Simulation summary

We ran r2SCAN on an O atom (bonded to 1 In, 1 Ga and 1 Zn; 2.75 Å from the defect) at interstitial H (charge -1; as a hydroxyl; nearest metals Zn at 2.6 Å, In at 2.7 Å, Ga at 2.7 Å, Zn at 2.8 Å and Ga at 2.9 Å) in low-density a-InGaZnO4 (ρ = 4.75 g/cm³) (remark: not checked against measurements; a learned potential made the glass; metals trap two of the electrons, and in HSE06 such forms are almost never as stable as charge +1; includes a lasting rearrangement of the glass; without the cell's charged background, about 0.2 eV higher per unit of positive charge; with the core hole its sign may differ) and found that its initial-state chemical shift of the O 1s binding energy from its mean in the defect-free film is -0.35 eV and its initial-state ΔBE(O 1s) vs. the same atom without the defect is -0.26 eV.